Computed values

When a sheet of In4Ga2SeS5 is calculated with PET-MAD-S 1.6 (machine-learned potential), the formation enthalpy is -0.70 eV atom⁻¹.
We ran vdW-DF2 on In3GaP2Sb2 (Fmm2) (remark: doubtful: it includes the strain energy of another functional's geometry) and found that its formation enthalpy is -0.05 eV atom⁻¹.
We ran MACE-MPA-0 (machine-learned potential) on LaZrBr2 (R3m) (remark: doubtful: it includes the strain energy of another functional's geometry) and found that its formation enthalpy is -1.08 eV atom⁻¹.
When ordered Al₀.₅Ga₁.₅O₃ (Cm, no. 8) is calculated with LAK (remark: doubtful: it includes the strain energy of another functional's geometry), the formation enthalpy is -2.48 eV atom⁻¹.
We ran RPBE+D3 on Cd₆S₅Se (Cm, no. 8) (remark: doubtful: it includes the strain energy of another functional's geometry) and found that its formation enthalpy is -0.67 eV atom⁻¹.
We ran PBE+D3(BJ) on VNbS4 (Pm) and found that its formation enthalpy is -1.06 eV atom⁻¹.
We ran r²SCAN on Ru₂O₃ (C2/c, no. 15) and found that its formation enthalpy is -0.95 eV atom⁻¹.
When ordered FeSn₀.₅Ge₀.₅ (P-6m2, no. 187) is calculated with optB88-vdW (remark: doubtful: it includes the strain energy of another functional's geometry), the formation enthalpy is 0.00 eV atom⁻¹.
When Li₃AgCl₄ (R-3m, no. 166) is calculated with GGA-PBEsol, the formation enthalpy is -1.51 eV atom⁻¹.
We ran DFT-LDA on TiTaSi₄ (P2₁/m, no. 11) (remark: doubtful: it includes the strain energy of another functional's geometry) and found that its formation enthalpy is -0.51 eV atom⁻¹.
We ran r²SCAN on Al₂SbBi (I-42d, no. 122) (remark: doubtful: it includes the strain energy of another functional's geometry) and found that its formation enthalpy is -0.13 eV atom⁻¹.
When a sheet of Ga2AsI (Cm) (1 layer) is calculated with DFT-LDA (remark: doubtful: it includes the strain energy of another functional's geometry), the formation enthalpy is -0.22 eV atom⁻¹.
When GeCSi₄ (C222₁, no. 20) is calculated with PET-OMAD-S (machine-learned potential), the formation enthalpy is 0.08 eV atom⁻¹.
When NbWS₂Se₂ (P-6m2, no. 187) is calculated with GGA-PBE (remark: doubtful: it includes the strain energy of another functional's geometry), the formation enthalpy is -0.80 eV atom⁻¹.
We ran GGA-PBE on In₂AlGaO₆ (Cm, no. 8) and found that its formation enthalpy is -1.83 eV atom⁻¹.
We ran GGA-PBEsol on HfSn₃O₈ (P3m1, no. 156) and found that its formation enthalpy is -1.74 eV atom⁻¹.
When Al₃Ga₂P₄Sb (Cm, no. 8) is calculated with GGA-PBE, the formation enthalpy is -0.42 eV atom⁻¹.
We ran GGA-PBEsol on Sc3B5As8 (Pm) and found that its formation enthalpy is -0.21 eV atom⁻¹.
We ran revPBE on ordered Si₀.₇₅Ge₀.₂₅O₂ (C2, no. 5) (remark: doubtful: it includes the strain energy of another functional's geometry) and found that its formation enthalpy is -2.27 eV atom⁻¹.
We ran r²SCAN+D3(BJ) on a sheet of HfZrS2Se2 (Cm) (1 layer) and found that its formation enthalpy is -1.64 eV atom⁻¹.
We ran DFT-LDA on ZrSiC₂ (P3m1, no. 156) (remark: doubtful: it includes the strain energy of another functional's geometry) and found that its formation enthalpy is -0.01 eV atom⁻¹.
When SnPtS₃Se (Pm, no. 6) is calculated with PET-OMAD-S+D3(BJ) (machine-learned potential), the formation enthalpy is -0.53 eV atom⁻¹.
We ran r²SCAN+SOC on LaAgAl₃ (I4mm, no. 107) (remark: doubtful: it includes the strain energy of another functional's geometry) and found that its formation enthalpy is -0.48 eV atom⁻¹.
We ran PET-OMat-S (machine-learned potential) on KCoMnAs2 (I-4m2) and found that its formation enthalpy is -0.38 eV atom⁻¹.